At the CHGNet 0.3.0+D3(BJ) (machine-learned potential) level, Ba<sub>2</sub>TiSnO<sub>6</sub> [No. 25] ((001) in-plane biaxial strain of -1%) shows a volume of 13.6 Å³ per atom.
According to DFT-PBEsol, anatase-type ZrO<sub>2</sub> [No. 141] has an energy of formation of -3.52 eV per atom. Experiment gives ZrO2 (monoclinic, P21/c) a formation enthalpy of -258.5 kcal/mol, or -3.737 eV/atom (298 K).
According to r2SCAN+D3(BJ), ordered SnS<sub>0.5</sub>Se<sub>1.5</sub> [No. 164] (+1% biaxial strain in (0001), no Poisson relaxation) has a mean electron mass of 0.37 electron masses.
At the PET-OMAD-S (machine-learned potential) level, LiVO2 [R-3m] (-1% uniaxial strain along [0001]) shows a volume of 8.1 Å³ per atom.